Simulation summary

r2SCAN+rVV10 gives BrH₅O₂ (space group #12) a volume of 10 Å³/atom.